Calculated properties

formula	symmetry	functional	remark	formation energy per atom [eV atom⁻¹]
Sn₂Bi₂Te₅	Cm	PET-OMat-S (machine-learned potential)	-	-0.2
Cu2CdGeS2Se2	Fmm2	MS1	doubtful: it includes the strain energy of another functional's geometry	-0.3
Ag₃SeF₂	Immm	PBEsol	-	-0.7
LuAlTa₂O₈	P2/m	PBEsol	-	-3.1